- Cs2AlH5 (P4/mmm): HSE06 hybrid DFT minimum optical phonon frequency ω_min at the Γ point (imaginary modes negative) 54.32 cm-1
- orthorhombic Al3Ga2PAs4 (Imm2), at 0.5 GPa: PET-OMAD-S (machine-learned potential) minimum optical phonon frequency ω_min at the Γ point (imaginary modes negative) 61.86 cm-1